DFT results

WSSe [P-6m2], P-6m2 order with 5% unlike pairs by DFT-HSE06 (remark: doubtful: it includes the strain energy of another functional's geometry) => energy difference ΔE with respect to the P-6m2 arrangement having 30% dissimilar-atom pairs -1.606 meV atom⁻¹